First-principles data

When Ca2V2O7 [C2/m] is calculated with G0W0@r²SCAN, the computed minimum direct band gap (G0W0+SOC) is 5.76 eV and the computed G0W0+SOC direct–fundamental gap difference is 0.18 eV.